Calculated properties

formula & space group & case & theory & remark & E_f [eV] \\
\hline
Ti2NbMn3 & P4/mmm & neutral Mn vacancy (next to 4 Nb and 4 Ti), 24-atom cell, from the pure elements & DFT (PBEsol) & - & 2.00 \\
SrBi₂HfO₆ & #146 & neutral Li interstitial defect (Liᵢ), 30-atom cell, from the pure elements & optPBE-vdW & doubtful: it includes the strain energy of another functional's geometry & 0.23 \\
Ga₂NAs & #6 & neutral As on the N site (AsN) (site 2 of 3), 24-atom cell, from the pure elements & hybrid DFT (HSE06) & doubtful: it includes the strain energy of another functional's geometry & -0.88 \\
Ir₅Rh₃ & #65 & neutral Ir vacancy defect (VIr) (site 3 of 3), 32-atom cell, Ir-rich & DFT (r2SCAN) & - & 1.64 \\
Si₈C₇Ge & #216 & neutral C on the Si site (CSi) (4-fold site), 64-atom cell, from the pure elements & DFT (LDA) & doubtful: it includes the strain energy of another functional's geometry & 5.24 \\
Li₂MgI₄ & #65 & neutral I vacancy defect (VI) (5-fold site), 42-atom cell, from the pure elements & AM05 & doubtful: it includes the strain energy of another functional's geometry & 3.32 \\
Ca₂ScPt₇P₃ & #119 & neutral Pt vacancy defect (VPt) (site 1 of 4), 26-atom cell, from the pure elements & DFT (PBEsol) & - & 2.39 \\
Cd4SSe3 & C2/m & neutral S vacancy, 32-atom cell, from the pure elements & DFT (r2SCAN) & - & 2.43 \\
Mg₃Ni₂In₂ & #166 & neutral In vacancy defect (VIn), 28-atom cell, from the pure elements & DFT (r2SCAN) & - & 2.01 \\
Zn₄SSe₃ & #8 & neutral Se vacancy defect (VSe) (site 2 of 3), 32-atom cell, from the pure elements & hybrid DFT (HSE06) & doubtful: it includes the strain energy of another functional's geometry & 3.59 \\
Hg2Zn2Se3Te & P-4m2 & neutral Zn-on-Se antisite (next to 4 Zn), 32-atom cell, from the pure elements & DFT (r2SCAN) & - & 4.15 \\
TiNb2Ge2 & P4/mbm & neutral Ti vacancy, 30-atom cell, from the pure elements & DFT (PBEsol) & - & 3.11 \\
K₄Ag₂SbBi & #38 & neutral Bi on the Sb site (BiSb), 32-atom cell, from the pure elements & DFT (PBEsol) & - & 0.29 \\
Ca2MgPd3Sb4 & P-4m2 & neutral Sb interstitial, 30-atom cell, from the pure elements & DFT (r2SCAN) & - & 1.81 \\
RbKSe₅ & #8 & neutral H interstitial defect (Hᵢ), 28-atom cell, from the pure elements & DFT (r2SCAN) & - & 0.65 \\
Cs₂MnF₂Cl₄ & #139 & neutral H interstitial defect (Hᵢ), 36-atom cell, from the pure elements & DFT (PBEsol) & - & 2.08 \\
Y₆As₂PS₃ & #2 & neutral As vacancy defect (VAs), 36-atom cell, from the pure elements & DFT (LDA) & doubtful: it includes the strain energy of another functional's geometry & 3.79 \\
Hf₂Nb₂VC₅ & #166 & neutral Hf vacancy defect (Va_Hf), 40-atom cell, from the pure elements & r²SCAN+SOC & doubtful: it includes the strain energy of another functional's geometry & 7.76 \\
Ta₃Mo₂ & #166 & neutral Mo vacancy defect (VMo), 35-atom cell, Ta-rich & DFT (LDA) & doubtful: it includes the strain energy of another functional's geometry & 3.68 \\
Ni₆Zn₂Ge & #189 & neutral Ni vacancy defect (VNi) (13-fold site), 27-atom cell, from the pure elements & DFT (r2SCAN) & - & 1.13 \\
TaWS2Se2 & P3m1 & neutral Se-on-W antisite, 24-atom cell, from the pure elements & r²SCAN+D3(BJ) & - & 5.12 \\
BaLaAl2Ge2 & P-3m1 & neutral La vacancy, 54-atom cell, from the pure elements & DFT (PBEsol) & doubtful & 3.52 \\
In₈P₇As & #47 & neutral Li interstitial defect (Liᵢ), 32-atom cell, from the pure elements & PET-MAD-S 1.6 (machine-learned potential) & - & -0.69 \\
Cd₂Hg₃STe₄ & #8 & neutral Cd vacancy defect (VCd) (next to 3 S and 1 Te), 30-atom cell, from the pure elements & SCAN+rVV10 & doubtful: it includes the strain energy of another functional's geometry & 2.53 \\